{"formula": "non-crystalline SiO2 with 4.1 surface OH groups per square nanometer", "case": "bis(acetylacetonato)dicarbonylruthenium adsorbed on a full inhibitor layer of acetic acid (bound by AcOH + OH* → C2H3O2* + H2O; 3.4 per nm²), simulation cell cross-section 1.45 nm²", "xc": "r2SCAN+rVV10", "remark": "crowded by its periodic images; one patch of a glass that a learned potential made; the slab has a lower form", "shortest distance from the molecule's O to an inhibitor's H [angstrom]": 2.16, "height of the precursor Ru atom above the topmost heavy atom of the undisturbed layer [angstrom]": 0.8, "net Bader charge of the adsorbed molecule [e]": 0.03}
{"formula": "Mo (110), bare", "case": "Mo(CO)6 adsorbed on a full inhibitor layer of 1-octanethiol (bound by OctSH → C8H17S* + ½ H2; 5.9 per nm²), simulation cell cross-section 1.54 nm²", "xc": "r2SCAN+rVV10", "shortest distance from the molecule's O to an inhibitor's H [angstrom]": 2.61, "height of the precursor Mo atom above the topmost heavy atom of the undisturbed layer [angstrom]": 3.9, "net Bader charge of the adsorbed molecule [e]": -0.07}